At the DD-PBE0 on HSE06 geometries level, the Mg_Al-Zr_Al complex in wurtzite AlN (charge -1, spin 1/2, about Cs symmetry, nucleus: Al with 4 N at 1.86 to 1.91 Å, 3.3 Å from the atom with the most spin, mean of 2 alike) shows an aluminum-27 nuclear quadrupole coupling eQV_zz/h of -3.29 MHz and a Voronoi spin population of the atom of 0.012 electrons.
According to DD-PBE0 on HSE06 geometries, Ir_i in alpha-Al2O3 (R-3c, No. 167) (charge +2, spin 1/2, about Ci symmetry, nucleus: Al with 6 O at 1.81 to 2.09 Å, 2.87 Å from the atom with the most spin, mean of 2 alike) has an aluminum-27 nuclear quadrupole coupling eQV_zz/h of 2.91 MHz and a Voronoi spin population of the atom of -0.002 electrons.